First-principles data

According to r2SCAN+rVV10, Co substituting for Al (CoAl) in CsCl-type AlPd (1 in 16) (remark: doubtful) has a substitution energy of 1.47 eV.

At the MACE-MPA-0 (machine-learned potential) level, GaPdEr [Pnma] shows a volume of 19.5 Å³ per atom.